DFT results

Task: estimate the HSEsol result for SnPbGe$_{2}$Se$_{2}$S$_{2}$ (space group P1) (remark: doubtful: it includes the strain energy of another functional's geometry).
Answer: alloy formation enthalpy from the Pm parent compounds SnGe$_{3}$Se$_{2}$S$_{2}$ and SnPb$_{3}$Se$_{2}$S$_{2}$ 8.255 meV atom⁻¹